Simulation summary

Within HISS, an O vacancy with 2 N in place of 2 O beside it near the interface of amorphous Al2O3 on β-Ga2O3(-201) (1.1 Å into the amorphous Al2O3 from interface 1) (remark: one site in one model; one charge is only metastable; the defect moves or rebonds away from this site; includes a wider rearrangement of the stack; the same calculation in HSE06 missed its lab check) is found to have an ε(0/-1) above the β-Ga<sub>2</sub>O<sub>3</sub> valence band maximum of 6.81 eV.
Within r²SCAN, N on O's site with added H near the interface of amorphous SiO2 on β-Ga2O3(-201) (3.1 Å into the β-Ga2O3 from interface 1) (remark: one site in one model; the passivant doesn't stay bonded at the defect; the same calculation in HSE06 missed its lab check) is found to have an ε(+2/0) above the β-Ga<sub>2</sub>O<sub>3</sub> valence band maximum of 0.19 eV.